First-principles data

Formula, Case, Method, Remark, Result
"OH-terminated a-SiO2, 4.1 OH/nm²", "etch step (*O)SiF3 + HF(g) + H2O(g) → *OH + H2O(g) + SiF4(g) (HF breaking the last Si-O back bond, with H2O as the proton's relay; once the site has reacted with 2 HF), site with one Si atom initially bonded to three F (1.56, 1.57, 1.57 Å) and one O (1.60 Å), 1.45 nm² surface cell", RPBE//r2SCAN+rVV10, "r2SCAN+rVV10 missed its lab check on barriers; a higher saddle may lie on the way; a lower path may exist; one patch of a glass that a learned potential made; one site of one small amorphous model; the saddle covers only a later part of the step; the saddle covers only part of the step; the surface is metastable, as it has a lower form", "E(TS) − E(adsorbed state) 0.83 eV; apparent activation barrier relative to the separated reactants 0.39 eV; reverse activation barrier relative to the adsorbed products 0.68 eV; effective barrier including desorption, defined as the largest rise from any state to a later state 0.83 eV"
Cl-passivated Si(110), "reaction GeCl2(g) + Cl* → GeCl3* (insertion in a surface bond) at a surface Si atom, surface cell area 1.25 nm²", RPBE//r2SCAN+rVV10, not checked against measurements; includes the strain of a crowded layer, "barrier height referenced to the adsorbed state 2.33 eV; relative energy of the transition state (zero = separated reactants) 2.52 eV; activation energy for the back reaction 1.27 eV; overall reaction barrier, maximum energy rise from any state to a subsequent state 2.52 eV"
a-Si3N4 with an areal density of 4.3 per nm² for NH2 and 4.3 per nm² for NH, "reaction N-H* + MoCl5 → N-MoCl4* + HCl at a full inhibitor layer of butanoic acid (bound by nPrCOOH + NH2* → C4H7O2* + NH3; 4.3 per nm²), 1.16 nm² surface unit cell", optB88-vdW//r2SCAN+rVV10, "not checked against measurements; from a constrained structure, not a true saddle; its edge-sharing tetrahedra may be unusually reactive; its electronic state is in doubt; one patch of a glass that a learned potential made; the slab has a lower form", surface reaction barrier starting from the adsorbed state 1.93 eV